First-principles data

Compound & Symmetry & Case & Functional & Remark & Result \\
\hline
tetragonal Mg₅PdIn intermetallic & P4/mmm & - & r2SCAN+SOC & - & volume 21.1 Å³ per atom \\
trigonal BaNiZnF₆ (barium nickel zinc fluoride) & P312 & - & PBEsol+U & - & volume 15.2 Å³ per atom \\
ZrV2Ga4 & I4/mmm & - & r2SCAN+SOC & - & volume 15.2 Å³ per atom \\
rhombohedral SrCdICl₃ & R3m & - & LDA & doubtful: it includes the strain energy of another functional's geometry & formation energy -1.70 eV per atom \\
cubic Ca₄Au₄BiSb₃ (calcium gold bismuth antimonide) & P4̄3m & - & SevenNet-0 (machine-learned potential) & - & formation energy -0.81 eV per atom \\
stannite Cu2HgGeTe4 & I-42m & - & HSE06 & - & theoretical band gap 0.41 eV \\
tetragonal GaCuNaBO₄ & I4̄ & in the CuAgGaBO₄ lattice & HSE06 & - & theoretical smallest direct gap 2.647 eV \\
cubic RuAl₂ intermetallic & Fm3̄m & - & SevenNet-l3i5 (machine-learned potential) & - & volume 17.1 Å³ per atom \\